First-principles data

* α-cristobalite SiO2(101) with 4.9 single silanols per nm², band of the rock of CH3 bonded to C (mixed with the skeletal bend at CH bonded to two C and O; the 5th highest in wavenumber of 5 such; 2 modes per cell) at the reacting site after the step O-H* + Hf(OiPr)4 → O-Hf(OiPr)3* + iPrOH, 1.6 nm² cell: r2SCAN+rVV10 (remark: not checked against measurements; the product may have lower forms; less sure, as it couples to atoms that were held) out-of-plane IR intensity per cell 3.8 km/mol
* Si(111), with one OH on each top Si atom, band of the O-H stretch of hydrogen-bonded OH bonded to Si (one mode per cell) at the reacting site after the step O-H* + HfCl4 → O-HfCl3* + HCl, 1.2 nm² cell: PBEsol (remark: not checked against measurements; an idealized termination; the product may have lower forms) out-of-plane IR intensity per cell 100 km/mol